DFT results

formula; symmetry; functional; result
orthorhombic Cl2S5Sb4; No. 62; r2SCAN+rVV10; E(VB) − E(VB−1) 0.00 eV
tetragonal Br2H4NRb; No. 141; DFT-HSE06; "theoretical minimum vertical gap between the valence and conduction bands 5.27 eV; theoretical electronic band gap E_g with SOC included 5.10 eV; theoretical minimum direct band gap with spin-orbit coupling 5.10 eV"
monoclinic La4Mg7Si6; No. 12; DFT-r2SCAN; "La 5d orbital occupancy per atom 2.4; band center ε_5d − E_F of occupied La states -2.32 eV; La 4f orbital occupancy per atom 0.2; band center ε_4f − E_F of occupied La states -1.56 eV; Si 3p orbital occupancy per atom 3.7; band center ε_3p − E_F of occupied Si states -2.21 eV"
orthorhombic FePtV; No. 63; DFT-r2SCAN; ρλ along the worst axis 68.9 ×10⁻¹⁶ Ω m²
VCo4Pt; P6/mmm; DFT-r2SCAN; "V 3d orbital occupancy per atom 3.9; band center ε_3d − E_F of occupied V states -2.54 eV; Co 3d orbital occupancy per atom 7.7; band center ε_3d − E_F of occupied Co states -2.87 eV; Pt 5d orbital occupancy per atom 9.0; band center ε_5d − E_F of occupied Pt states -4.41 eV"
V2Co9Pd; P4/mmm; DFT-r2SCAN; "net magnetization 0.89 T; spin polarization of the density of states at the Fermi level -80 %"
orthorhombic Hf2In3Ti; No. 65; DFT-r2SCAN; "In 5p orbital occupancy per atom 2.3; band center ε_5p − E_F of occupied In states -3.21 eV"
orthorhombic Al7Fe2LaMg; No. 55; DFT-r2SCAN; "first-neighbor distance r(Fe–Al) 2.31 Å; first-neighbor distance r(Mg–Fe) 2.61 Å; first-neighbor distance r(La–Al) 3.20 Å"
monoclinic In2S8Ti3; No. 12; DFT-r2SCAN; "first-neighbor distance r(Ti–S) 2.38 Å; first-neighbor distance r(In–S) 2.45 Å"
orthorhombic AgSiY; No. 62; DFT-r2SCAN; "zz component of the Y electric-field-gradient tensor in its principal axis system 2.71 ×10²¹ V/m²; η_Q(Y) 0.61; zz component of the Ag electric-field-gradient tensor in its principal axis system -3.52 ×10²¹ V/m²; η_Q(Ag) 0.65; zz component of the Si electric-field-gradient tensor in its principal axis system 3.60 ×10²¹ V/m²; η_Q(Si) 0.44"
tetragonal CaCu6Sb2; No. 123; DFT-r2SCAN; "reflectance at 450 nm 41 %; reflectance at 550 nm 51 %; reflectance at 633 nm 57 %; reflectance at 650 nm 57 %"
trigonal AgGa2Y3; No. 164; DFT-r2SCAN; mean imaginary part of the interband dielectric function from 800 to 2500 nm 24
tetragonal CaN2Rh2Sr; No. 115; DFT-r2SCAN; "interband ε_2 at 0.5 eV 37; interband ε_2 at 0.75 eV 25; interband ε_2 at 1 eV 13; interband ε_2 at 1.25 eV 9.0; interband ε_2 at 1.5 eV 6.9; interband ε_2 at 2 eV 4.3"
orthorhombic B5CuO10Tm; No. 72; r2SCAN+U; "O 2p orbital occupancy per atom 4.9; occupied O 2p band center relative to the valence band maximum -3.56 eV"
monoclinic Ba2Ir4O18Ti3; No. 14; r2SCAN shifted to the HSE06 gap; "zero-frequency electronic refractive index 3.20; ε_∞ 10.2; optical constant n at 589 nm 3.87; birefringence in the long-wavelength limit 1.079; optical anisotropy Δn (589 nm) 3.294; lowest photon energy with direct absorption coefficient α_dir ≥ 1 μm⁻¹ 1.52 eV"
monoclinic CsF4RbTl2; No. 10; DFT-r2SCAN; "mean Cs Bader volume 33.3 Å^3; mean Rb Bader volume 26.1 Å^3; mean Tl Bader volume 29.7 Å^3; mean F Bader volume 16.5 Å^3"
ScCo6Al5; Cmmm; DFT-r2SCAN; "Sc 3d contribution to N(E_F) in states per eV per Sc atom 0.14; Co 3d contribution to N(E_F) in states per eV per Co atom 0.25; Al 3p contribution to N(E_F) in states per eV per Al atom 0.087"
tetragonal Al5BaY4; No. 123; DFT-r2SCAN; mean atomic volume 25.4 Å^3/atom
Tutton salt Cs2Mn(SO4)2·6H2O; -; r2SCAN+U; mean atomic spin moment of manganese including its induced spin density 5 μB
Na2LiBi; P63/mmc; r2SCAN+rVV10; "Bi 6s orbital occupancy per atom 1.8; occupied Bi 6s band center relative to the valence band maximum -9.81 eV; Bi 6p orbital occupancy per atom 4.8; occupied Bi 6p band center relative to the valence band maximum -1.22 eV"
orthorhombic TlHCO2 (thallium formate); No. 52; DFT-HSE06; theoretical bandgap energy 4.41 eV
tetragonal IrRuYZr; No. 99; DFT-r2SCAN; "Ir 5d orbital occupancy per atom 8.1; band center ε_5d − E_F of occupied Ir states -3.06 eV"
Sc2SiSe; P4/mmm; DFT-r2SCAN; "first-neighbor distance r(Sc–Se) 2.72 Å; first-neighbor distance r(Sc–Si) 2.72 Å"
monoclinic GeP4Rb4S12; No. 15; r2SCAN+rVV10 shifted to the HSE06 gap; "zero-frequency electronic refractive index 2.12; ε_∞ 4.51; optical constant n at 589 nm 2.22; birefringence in the long-wavelength limit 0.179; optical anisotropy Δn (589 nm) 0.209; Abbe number (ν_d) 16"
monoclinic Cl6HTl2V; No. 14; r2SCAN+U+rVV10; "fully spin-polarised energy range at the top of the valence band 0.47 eV; fully spin-polarised energy range at the bottom of the conduction band 1.21 eV"
monoclinic AlNi2Pt6; No. 12; DFT-r2SCAN; "Ni 3d contribution to N(E_F) in states per eV per Ni atom 0.89; Pt 5d contribution to N(E_F) in states per eV per Pt atom 0.51; Al 3p contribution to N(E_F) in states per eV per Al atom 0.13"
rhombohedral In3Te4Y; No. 166; r2SCAN+rVV10; "mean Bader effective charge Q_B of Y 1.82 e; mean Bader effective charge Q_B of In 0.65 e; mean Bader effective charge Q_B of Te -0.94 e"
monoclinic Bi4CaIn3; No. 12; r2SCAN+rVV10; enthalpy of formation -0.18 eV/atom
tetragonal Mg14ScZr; No. 123; DFT-r2SCAN; DOS at the Fermi level 0.54 per eV per atom
LaIr2PdAl4; R-3m; DFT-r2SCAN; "first-neighbor distance r(Pd–Al) 2.51 Å; first-neighbor distance r(Ir–Al) 2.56 Å; first-neighbor distance r(La–Al) 3.18 Å"
cubic FeP3; No. 204; DFT-HSE06; theoretical bandgap energy 0.00 eV
orthorhombic B4RuZr; No. 65; DFT-r2SCAN; "reflectance at 450 nm 49 %; reflectance at 550 nm 50 %; reflectance at 633 nm 52 %; reflectance at 650 nm 53 %"